{"formula": "AcB6", "sg": "Pm-3m", "xc": "PBEsol", "density [g/cm³]": 6.65, "states at Fermi level [per eV per atom]": 0.10}
{"formula": "tetragonal Os3 Sc6 Y1", "sg": "#123", "xc": "r2SCAN", "density [g/cm³]": 7.24, "energy above competing phases [meV/atom]": 29, "cohesive energy [eV/atom]": 5.63, "states at Fermi level [per eV per atom]": 0.59}